Calculated properties

r2SCAN+rVV10 run on monoclinic FeCoSe3 (space group C2/c) finished: calculated band gap = 0.00 eV
r2SCAN+U run on monoclinic HfPd2CoO6 (space group C2/m) finished: calculated band gap = 0.00 eV